Computed values

Within HSE06-D3(BJ)//r²SCAN+rVV10, the reaction [C2H3O2]* + Ru(PhEt)(Et-chd) → [C2H3O2]Ru(PhEt)* + Et-chd (Ru(PhEt)(Et-chd) = (1-ethyl-1,4-cyclohexadiene)(ethylbenzene)ruthenium) at a full inhibitor layer of acetic acid (bound by AcOH + OH* → C2H3O2* + H2O; 3.4 per nm²), less one molecule per cell, on amorphous SiO2 with 4.1 OH per nm² (1.45 nm² cell) (remark: not checked against measurements; from a constrained structure, not a true saddle; one patch of a glass that a learned potential made; the products lie above the transition state; the slab has a lower form) is found to have a TS energy relative to separated reactants of 1.69 eV.

Within rev-vdW-DF2//r²SCAN+rVV10, the reaction O-H* + Ru(tmm)(CO)3 → O-Ru(CO)3(tmm·H)* (Ru(tmm)(CO)3 = tricarbonyl(trimethylenemethane)ruthenium) at a full inhibitor layer of (dimethylamino)trimethylsilane (bound by SiMe3(NMe2) + H* → SiC3H9* + C2H7N; 2.5 per nm²), less one molecule per cell, on amorphous HfO2 with 6.7 OH per nm² (1.19 nm² cell) (remark: not checked against measurements; one patch of a glass that a learned potential made) is found to have a TS energy relative to separated reactants of 1.26 eV, a ΔE‡ (from the adsorbed state) of 1.93 eV, a change in transition-state energy on inhibition, inhibited minus uninhibited, most favourable site on each surface of 0.73 eV and a reaction energy from the separated reactants to the adsorbed products of 0.08 eV.

The reaction PhPO3H2 → C6H6O3P* + H* (by O-H scission; PhPO3H2 = phenylphosphonic acid) on a-Al2O3 (7.2 OH/nm²) (in-plane cell area 1.11 nm²) was studied in rev-vdW-DF2//r²SCAN+rVV10 (remark: r2SCAN+rVV10 missed its lab check on barriers; a lower path may exist; one patch of a glass that a learned potential made; other bonds change too; the slab has a lower form), where its TS energy relative to separated reactants equals -1.47 eV.

Within r²SCAN+rVV10, the reaction [C4H10O3P]H* + MoO2Cl2 → [C4H10O3P]MoOCl2(OH)* at a full inhibitor layer of butylphosphonic acid (bound by BuPO3H2 → PC4H10O3* + ½ H2; 5.7 per nm²) on clean Ru(0001) surface (in-plane cell area 1.57 nm²) (remark: not checked against measurements; an inhibitor lifts off the surface, over an unknown barrier; an unconfirmed saddle; its electronic state is in doubt; the reference layer relaxed to a lower form) is found to have a TS energy relative to separated reactants of 0.49 eV.

Within optB88-vdW//r²SCAN+rVV10, the reaction [C6H4N3]H* + Hf(NMe2)4 → [C6H4N3]Hf(NMe2)3* + HNMe2 (Hf(NMe2)4 = tetrakis(dimethylamido)hafnium) at a full inhibitor layer of benzotriazole (bound by benzotriazole → C6H5N3*; 2.0 per nm²) on clean W(110) surface (in-plane cell area 1.48 nm²) (remark: not checked against measurements) is found to have a TS energy relative to separated reactants of -0.83 eV, a ΔE‡ (from the adsorbed state) of 0.42 eV, a reaction energy from the separated reactants to the adsorbed products of -1.66 eV and a reaction energy to the fully separated products, referenced to the separated reactants of -0.93 eV.

Within r²SCAN+rVV10, the reaction [C2H3O2]* + Hf(NMe2)4 → NMe2* + [C2H3O2]Hf(NMe2)3 (Hf(NMe2)4 = tetrakis(dimethylamido)hafnium) at a full inhibitor layer of acetic acid (bound by AcOH + NH2* → C2H3O2* + NH3; 4.3 per nm²), less one molecule per cell, on amorphous Si3N4 with 4.3×10¹⁴ cm⁻² NH2 and 4.3×10¹⁴ cm⁻² NH (in-plane cell area 1.16 nm²) (remark: not checked against measurements; from a constrained structure, not a true saddle; its edge-sharing tetrahedra may be unusually reactive; one patch of a glass that a learned potential made; the slab has a lower form) is found to have a TS energy relative to separated reactants of 0.25 eV and a ΔE‡ (from the adsorbed state) of 1.39 eV.

Within optB88-vdW//r²SCAN+rVV10, the reaction Ru(tmm)(CO)3 → Ru(tmm)(CO)2* + CO* (Ru(tmm)(CO)3 = tricarbonyl(trimethylenemethane)ruthenium) at a full inhibitor layer of benzotriazole (bound by benzotriazole → C6H4N3* + ½ H2; 5.0 per nm²) on bare TiN(100) (1.78 nm² cell) (remark: not checked against measurements; a surface atom is drawn up, over an unknown barrier; from a constrained structure, not a true saddle; its electronic state is in doubt) is found to have a TS energy relative to separated reactants of 5.69 eV, a ΔE‡ (from the adsorbed state) of 6.19 eV and a change in transition-state energy on inhibition, inhibited minus uninhibited, most favourable site on each surface of 6.27 eV.